DFT results

| Formula | Case | Theory | Remark | Result |
|---|---|---|---|---|
| amorphous Zr2Al2O7 network | one He atom, guest in the ring of 2 Al, 2 Zr and 4 O forming one cell's bottleneck, centered 1.34 Å from the nearest atom of the guest-free glass, with a closest He–Al contact of 1.83 Å | PBE0-D3(BJ) on r²SCAN+rVV10 geometries | not checked against measurements; a learned potential made the glass; bonds of the glass change | ETS − E_gas for permeation (TS: highest point of the easiest path through the glass, gas: free-gas reference state) 1.77 eV; ETS − E_min for diffusion (TS: highest point of the easiest path through the glass, min: lowest-energy site) 1.58 eV |
| reduced-density amorphous SiO2 | one HCl molecule, passing through a ring of 8 Si and 8 O at one periodic cell's bottleneck, centred 2.35 Å from the nearest atom of the undisturbed structure, closest contact 1.83 Å between H of the gas and O of the glass | rev-vdW-DF2 on r²SCAN+rVV10 geometries | not checked against measurements; the glass is a bond-switching model; the top is approximate, as no saddle converged | ETS − E_gas for permeation (TS: highest point of the easiest path through the glass, gas: free-gas reference state) 0.74 eV; ETS − E_min for diffusion (TS: highest point of the easiest path through the glass, min: lowest-energy site) 1.10 eV |
| organosilicate glass (SiCOH) with CH3/Si = 2/3 (Si27C18O45H54 model) | one CH4 molecule | r²SCAN+rVV10 | not checked against measurements; the glass is a bond-switching model; in some cells the gas only turns or shifts at the saddle, or one of the path's saddles is unconfirmed, so the barrier may be too low, or a lower path may be missing, or the top is approximate, as no saddle converged, or what the saddle joins is unconfirmed, or the barrier is only a lower bound for its path | energy barrier for permeation from the gas phase to the highest saddle point on the most favourable path through the glass, median across 5 simulation cells 0.13 eV; E_perm incl. ZPE (top of easiest path through the glass vs. free gas, median of 5 cells) 0.20 eV; median migration energy Em of 5 model cells (deepest site to the peak of the lowest-barrier path across the glass) 0.40 eV; median ZPE-corrected diffusion barrier over 5 cells, from the most stable site to the highest point of the easiest path through the amorphous network 0.42 eV |
| Si44N62H26 supercell representing amorphous SiN:H with 20 at% H | one Kr atom, at the bottleneck of one cell, in a ring of 7 Si and 7 N atoms, centered 1.71 Å from the nearest atom of the unperturbed glass, shortest contact Kr–H 2.42 Å | r²SCAN+rVV10 | not checked against measurements; the glass is a bond-switching model; bonds of the glass change | ETS − E_gas for permeation (TS: highest point of the easiest path through the glass, gas: free-gas reference state) 4.23 eV; ETS − E_min for diffusion (TS: highest point of the easiest path through the glass, min: lowest-energy site) 3.50 eV; zero-point energy correction to the permeation barrier 0.03 eV |
| amorphous Si2N2O network | one N2 molecule, passing through one cell's bottleneck, a ring of 5 Si, 4 N and 1 O, centre 1.87 Å from the closest atom of the undisturbed matrix, closest approach of guest N to host O 2.18 Å | PBE0-D3(BJ) on r²SCAN+rVV10 geometries | not checked against measurements; a learned potential made the glass; for the intact gas, which may also react with the glass | ETS − E_gas for permeation (TS: highest point of the easiest path through the glass, gas: free-gas reference state) 4.74 eV; ETS − E_min for diffusion (TS: highest point of the easiest path through the glass, min: lowest-energy site) 4.55 eV |
| BPSG (Si28B6P4O75 model, Si:B:P = 14:3:2) | one CH4 molecule, migration bottleneck in a single cell, within a ring of 4 Si, 1 B, 2 P and 7 O, nearest atom of the unperturbed glass 1.94 Å from the center, H–O the shortest contact at 2.14 Å | r²SCAN on r²SCAN+rVV10 geometries | not checked against measurements; the glass is a bond-switching model | ETS − E_gas for permeation (TS: highest point of the easiest path through the glass, gas: free-gas reference state) 2.35 eV; ETS − E_min for diffusion (TS: highest point of the easiest path through the glass, min: lowest-energy site) 2.38 eV |
| PSG with a 1:8 P:Si atomic ratio (modeled as Si32P4O74) | one H2O molecule, passing through a ring of 8 Si and 8 O at one periodic cell's bottleneck, centred 1.46 Å from the nearest atom of the undisturbed structure, closest contact 1.56 Å between H of the gas and O of the glass | rev-vdW-DF2 on r²SCAN+rVV10 geometries | not checked against measurements; the glass is a bond-switching model; a lower path may be missing | ETS − E_gas for permeation (TS: highest point of the easiest path through the glass, gas: free-gas reference state) 0.27 eV; ETS − E_min for diffusion (TS: highest point of the easiest path through the glass, min: lowest-energy site) 0.77 eV |
| hydrogenated amorphous silicon carbide (a-SiC:H, 42 at.% H, Si40C44H60 cell) | one Ne atom, at the bottleneck of one cell, in a ring of 11 Si and 11 C atoms, centered 1.62 Å from the nearest atom of the unperturbed glass, shortest contact Ne–H 2.01 Å | PBE0-D3(BJ) on r²SCAN+rVV10 geometries | not checked against measurements; the glass is a bond-switching model | ETS − E_gas for permeation (TS: highest point of the easiest path through the glass, gas: free-gas reference state) 0.89 eV; ETS − E_min for diffusion (TS: highest point of the easiest path through the glass, min: lowest-energy site) 0.92 eV |
| amorphous fluorinated silicon oxide (SiOF) with 7 at.% fluorine (simulation cell Si36F8O68) | one Cl2 molecule, at the bottleneck of one cell, in a ring of 12 Si and 12 O atoms, centered 2.47 Å from the nearest atom of the unperturbed glass, shortest contact Cl–F 2.77 Å | rev-vdW-DF2 on r²SCAN+rVV10 geometries | not checked against measurements; the glass is a bond-switching model | ETS − E_gas for permeation (TS: highest point of the easiest path through the glass, gas: free-gas reference state) 0.57 eV; ETS − E_min for diffusion (TS: highest point of the easiest path through the glass, min: lowest-energy site) 1.10 eV |
| H-containing amorphous SiBCN (8 at.% H, simulated as Si28B24N54C8H10) | one H2O molecule, migration bottleneck in a single cell, within a ring of 3 Si, 4 B, 1 C and 6 N, nearest atom of the unperturbed glass 1.63 Å from the center, H–N the shortest contact at 1.64 Å | r²SCAN+rVV10 | not checked against measurements; the glass is a bond-switching model; for the intact gas, which may also react with the glass | ETS − E_gas for permeation (TS: highest point of the easiest path through the glass, gas: free-gas reference state) 0.79 eV; ETS − E_min for diffusion (TS: highest point of the easiest path through the glass, min: lowest-energy site) 1.55 eV; zero-point energy correction to the permeation barrier 0.13 eV |
| silicon oxycarbide (amorphous, 9 at% C, 0 at% H, model formula Si42C10O64) | one Xe atom, passing through a ring of 9 Si and 9 O at one periodic cell's bottleneck, centred 2.46 Å from the nearest atom of the undisturbed structure, closest contact 2.73 Å between Xe of the gas and O of the glass | r²SCAN+rVV10 | not checked against measurements; the glass is a bond-switching model | ETS − E_gas for permeation (TS: highest point of the easiest path through the glass, gas: free-gas reference state) 1.50 eV; ETS − E_min for diffusion (TS: highest point of the easiest path through the glass, min: lowest-energy site) 1.89 eV; zero-point energy correction to the permeation barrier 0.02 eV |
| amorphous Al2SiO5 network | one triplet O2 molecule | rev-vdW-DF2 on r²SCAN+rVV10 geometries | not checked against measurements; a learned potential made the glass; the search can miss sites where the gas takes an electron or reacts | energy barrier for permeation from the gas phase to the highest saddle point on the most favourable path through the glass, median across 5 simulation cells 2.40 eV |
| amorphous Si44O66 cell representing SiOₓ at x = 1.5 | one H2O molecule, passing through a ring of 7 Si and 5 O at one periodic cell's bottleneck, centred 2.29 Å from the nearest atom of the undisturbed structure, closest contact 1.67 Å between H of the gas and O of the glass | rev-vdW-DF2 on r²SCAN+rVV10 geometries | not checked against measurements; the glass is a bond-switching model | ETS − E_gas for permeation (TS: highest point of the easiest path through the glass, gas: free-gas reference state) 0.37 eV; ETS − E_min for diffusion (TS: highest point of the easiest path through the glass, min: lowest-energy site) 0.95 eV |
| amorphous Ta2O5 | one H2 molecule, at one cell's bottleneck, in a ring of 5 Ta and 5 O atoms, centred 1.69 Å from the nearest atom of the undisturbed glass, closest contact H to O 1.92 Å | rev-vdW-DF2 on r²SCAN+rVV10 geometries | not checked against measurements; a learned potential made the glass | ETS − E_gas for permeation (TS: highest point of the easiest path through the glass, gas: free-gas reference state) 1.50 eV; ETS − E_min for diffusion (TS: highest point of the easiest path through the glass, min: lowest-energy site) 1.42 eV |
| threefold-coordinated (sp²) amorphous BN | one H2 molecule, passing through a ring of 7 B and 7 N at one periodic cell's bottleneck, centred 1.66 Å from the nearest atom of the undisturbed structure, closest contact 1.98 Å between H of the gas and N of the glass | r²SCAN+rVV10 | not checked against measurements; the glass is a bond-switching model; bonds of the glass change; for the intact gas, which may also react with the glass | ETS − E_gas for permeation (TS: highest point of the easiest path through the glass, gas: free-gas reference state) 1.35 eV; ETS − E_min for diffusion (TS: highest point of the easiest path through the glass, min: lowest-energy site) 1.53 eV; zero-point energy correction to the permeation barrier 0.16 eV |
| amorphous hydrogenated carbon (a-C:H) containing 36 at.% hydrogen (C96H54 model) | one CO molecule, at the migration bottleneck of one glass model, centred 1.75 Å from the nearest atom before gas insertion, tightest contact 1.78 Å from guest O to host H | rev-vdW-DF2 on r²SCAN+rVV10 geometries | not checked against measurements; the glass is a bond-switching model; for the intact gas, which may also react with the glass | ETS − E_gas for permeation (TS: highest point of the easiest path through the glass, gas: free-gas reference state) 1.98 eV; ETS − E_min for diffusion (TS: highest point of the easiest path through the glass, min: lowest-energy site) 2.29 eV |
| amorphous carbon-doped silicon oxide (SiCOH) with a methyl/Si molar ratio of one third (represented by Si30C10O55H30) | one H2O molecule, at the migration bottleneck of one glass model, centred 0.85 Å from the nearest atom before gas insertion, tightest contact 1.95 Å from guest H to host O | rev-vdW-DF2 on r²SCAN+rVV10 geometries | not checked against measurements; the glass is a bond-switching model; a lower path may be missing | ETS − E_gas for permeation (TS: highest point of the easiest path through the glass, gas: free-gas reference state) 0.10 eV; ETS − E_min for diffusion (TS: highest point of the easiest path through the glass, min: lowest-energy site) 0.55 eV |
| amorphous Al2O3 network | one Kr atom, passing through a ring of 5 Al and 5 O at one periodic cell's bottleneck, centred 1.22 Å from the nearest atom of the undisturbed structure, closest contact 2.44 Å between Kr of the gas and O of the glass | PBE0-D3(BJ) on r²SCAN+rVV10 geometries | not checked against measurements; a learned potential made the glass; bonds of the glass change | ETS − E_gas for permeation (TS: highest point of the easiest path through the glass, gas: free-gas reference state) 5.40 eV; ETS − E_min for diffusion (TS: highest point of the easiest path through the glass, min: lowest-energy site) 3.26 eV |
| amorphous SiOCN with 11% H (modelled as Si40O40N18C10H14) | one triplet O2 molecule, at one cell's bottleneck, in a ring of 9 Si, 2 C, 4 N and 3 O atoms, centred 1.97 Å from the nearest atom of the undisturbed glass, closest contact O to H 2.37 Å | PBE0-D3(BJ) on r²SCAN+rVV10 geometries | not checked against measurements; the glass is a bond-switching model; the search can miss sites where the gas takes an electron or reacts | ETS − E_gas for permeation (TS: highest point of the easiest path through the glass, gas: free-gas reference state) 0.86 eV; ETS − E_min for diffusion (TS: highest point of the easiest path through the glass, min: lowest-energy site) 1.12 eV |
| a-Si:H with 10 at.% H (H12Si108 model) | one triplet O2 molecule | r²SCAN+rVV10 | not checked against measurements; a learned potential made the glass; the search can miss sites where the gas takes an electron or reacts; for the intact gas, which may also react with the glass; may be too low, as a cell with no path isn't counted; in some cells the gas reacts beyond the saddle, or another electronic state may be lower | barrier to permeation (highest point of the easiest path through the glass, relative to the free gas, median from one cell) 1.21 eV; barrier to permeation with zero-point energy (highest point of the easiest path through the glass, relative to the free gas, median from one cell) 1.23 eV; barrier to diffusion (highest point of the easiest path through the glass, relative to the lowest site, median from one cell) 1.25 eV; barrier to diffusion with zero-point energy (highest point of the easiest path through the glass, relative to the lowest site, median from one cell) 1.26 eV |
| hydrogenated amorphous silicon carbonitride (SiCN:H) with 21% H (modelled as Si46N32C26H28) | one NO molecule, at one cell's bottleneck, in a ring of 11 Si, 7 C and 4 N atoms, centred 1.89 Å from the nearest atom of the undisturbed glass, closest contact O to H 2.05 Å | r²SCAN on r²SCAN+rVV10 geometries | not checked against measurements; the glass is a bond-switching model; the search can miss sites where the gas takes an electron or reacts; for the intact gas, which may also react with the glass | ETS − E_gas for permeation (TS: highest point of the easiest path through the glass, gas: free-gas reference state) 0.56 eV; ETS − E_min for diffusion (TS: highest point of the easiest path through the glass, min: lowest-energy site) 0.66 eV |
| amorphous Si4O5N2 | one Kr atom, at one cell's bottleneck, in a ring of 7 Si, 3 N and 4 O atoms, centred 2.1 Å from the nearest atom of the undisturbed glass, closest contact Kr to O 2.56 Å | r²SCAN on r²SCAN+rVV10 geometries | not checked against measurements; a learned potential made the glass | ETS − E_gas for permeation (TS: highest point of the easiest path through the glass, gas: free-gas reference state) 3.83 eV; ETS − E_min for diffusion (TS: highest point of the easiest path through the glass, min: lowest-energy site) 3.39 eV |
| Si32C16O48H32 model of organosilicate glass (SiCOH) in which one bridge in four is CH2 | one HF molecule, at the bottleneck of one simulation cell, centered 2.26 Å from the nearest atom of the unperturbed glass, shortest guest–host contact H···H 1.99 Å | r²SCAN on r²SCAN+rVV10 geometries | not checked against measurements; the glass is a bond-switching model | ETS − E_gas for permeation (TS: highest point of the easiest path through the glass, gas: free-gas reference state) -0.18 eV; ETS − E_min for diffusion (TS: highest point of the easiest path through the glass, min: lowest-energy site) 0.34 eV |
| amorphous SiO2 (OH/Si = 1/6, modeled as Si36O75H6) | one HCl molecule, passing through a ring of 7 Si and 7 O at one periodic cell's bottleneck, centred 2 Å from the nearest atom of the undisturbed structure, closest contact 1.82 Å between H of the gas and O of the glass | rev-vdW-DF2 on r²SCAN+rVV10 geometries | not checked against measurements; the glass is a bond-switching model; a lower path may be missing | ETS − E_gas for permeation (TS: highest point of the easiest path through the glass, gas: free-gas reference state) 1.44 eV; ETS − E_min for diffusion (TS: highest point of the easiest path through the glass, min: lowest-energy site) 1.91 eV |